DFT results

At the harmonic transition-state theory on rev-vdW-DF2 level, the reaction SiHBr3* → SiHBr2* + Br* on Si-terminated hexagonal MoSi2(10-11) (remark: this method missed its lab check on barriers; the surface itself rearranges; a bond is so stretched that an adsorbate may be little more than its pieces; the saddle is mainly another motion than the bond's breaking; further bonds break past the saddle) shows a log10 of the site-normalized backward rate constant in s⁻¹ at unit coverages, 300 °C of -0.8.
At the r2SCAN with semicore states level, an In atom (bonded to 6 O at 2.13 to 2.32 Å) in amorphous In-Zn-O with In:Zn = 1:1 (quenched structure 6, no defects) (remark: such values missed their lab check, which had only other elements; a learned potential made the glass) shows a QCC C_Q for In-115 of 245 MHz.